Computed values

With AM05, we obtain for K2NaH2F (Cmcm, no. 63) (remark: doubtful: it includes the strain energy of another functional's geometry) an energy relative to the composition-weighted average of K3H2F and Na3H2F in their I4/mmm forms of 24.97 meV/atom.